Q: What does DFT (r2SCAN) give for cubic Cl6Cs2NaY (No. 225) (in the Cs2NaLaCl6 lattice)?
A: The mean electron effective mass is 1.74 electron masses.